- diamond-cubic Ge, Si at a substitutional site neighboring interstitial F (Si<sub>Ge</sub>–F<sub>i</sub>), at the measured lattice, charge +1, C1 symmetry, local vibrational mode: the 2nd highest of 4, an asymmetric Ge-Si-Ge stretch: PBEsol harmonic wavenumber for a supercell of 64 lattice sites with single-k-point sampling 405 cm⁻¹
- outward C diffusion at the N-terminated (10-11) surface of ε-TaN, 1.2 C atoms/nm², from its most stable site 2.15 to 4.3 Å deep to that up to 2.15 Å deep: BEEF-vdW on rescaled rev-vdW-DF2 geometries (remark: not checked against measurements; metastable, as a structure with a displaced host atom lies lower; the saddle leads to a state with a displaced host atom; not the effective barrier, as the route passes a lower minimum that would trap the atom) transition-state energy relative to the initial state, excluding zero-point energy 0.00 eV
- amorphous In-Ga-Zn oxide (In:Ga:Zn = 1:2:1), Ga atom (bonded to 6 O; 3.78 Å from the defect) at interstitial H (charge -1; as H on metal; nearest metals Zn at 1.6 Å, Zn at 1.8 Å, Zn at 2.9 Å, In at 3.3 Å and Ga at 3.5 Å): r2SCAN (remark: not checked against measurements; a learned potential made the glass; usually not the lowest form at this charge; includes a lasting rearrangement of the glass; without the cell's charged background, about 0.2 eV higher per unit of positive charge; with the core hole its sign may differ) initial-state ΔBE(Ga 1s) vs. the Ga mean in the defect-free film -0.30 eV, initial-state ΔBE(Ga 1s) vs. the same atom without the defect 0.22 eV
- CuH(acac)(OH) formation from Cu(acac) and H<sub>2</sub>O via gas-phase oxidative addition, acac: acetylacetonate: transition-state theory with Eckart tunneling on PW6B95-D3(BJ)//ωB97X-D3(BJ) (remark: the same calculation in ωB97M-V missed its lab check on rates; in ωB97M-V at 300 °C it's limited by the product's own Gibbs energy, so only an upper bound; a species has a lower, rearranged form; may be far slower at low pressure) log₁₀ of the rate coefficient in cm³ molecule⁻¹ s⁻¹ at 100 °C in the high-pressure limit -28.8, log₁₀ of the rate coefficient in cm³ molecule⁻¹ s⁻¹ at 200 °C in the high-pressure limit -25.6, log₁₀ of the rate coefficient in cm³ molecule⁻¹ s⁻¹ at 300 °C in the high-pressure limit -23.4, log₁₀ of the rate coefficient in cm³ molecule⁻¹ s⁻¹ at 400 °C in the high-pressure limit -21.8
- reaction SiH<sub>2</sub>Cl<sub>2</sub>* → SiH<sub>2</sub>Cl* + Cl* on Ni/Si-terminated NiSi(111) precovered with 1.9 (Cp) per nm², 1.54 nm² cell: r2SCAN+rVV10//rev-vdW-DF2 (remark: the same calculation in rev-vdW-DF2 missed its lab check on clean surfaces' barriers; getting through the layer probably has a higher barrier; only an estimate, as no saddle converged; the clean surface's cell may differ in width; the clean surface's value is doubtful; it binds differently on the clean surface; the top lies below the separated reactants or products) change in transition-state energy from the clean surface, with both energies relative to the gas -0.36 eV
- zinc-blende CdS (F-43m), interstitial Ar: HSE06 nearest-neighbour Ar–Cd distance, charge state 0 2.73 Å
- Al vacancy near the interface of SiO<sub>2</sub> on polar Al<sub>0.25</sub>Ga<sub>0.75</sub>N surfaces, 0.6 Å into the Al0.25Ga0.75N from interface 1, the metal face, (0001), of Al0.25Ga0.75N against SiO2, at a site bonded to 3 N + 1 O, Fermi level at the VBM of Al0.25Ga0.75N, against fcc Al: r2SCAN (remark: one site in one model; the defect moves or rebonds away from this site; includes a wider rearrangement of the stack; not converged with the cell's size; not checked against measurements) ΔH<sub>f</sub> (q = +3) 4.88 eV
- 11.2 Cl/nm² adsorbed on the initially bare 4H-SiC (11-20) surface, 1.07 nm² cell: r2SCAN+rVV10 (remark: a rebuilt layer, which a real surface needn't reach; from a provisional projection) ⟨ICOHP⟩ of intact Si–C back bonds before modification (lifted surface Si bearing 2 added Cl) -9.29 eV, ICOHP on the modified surface averaged over the intact backbonds to C neighbors of a raised surface Si bearing 2 added Cl -6.28 eV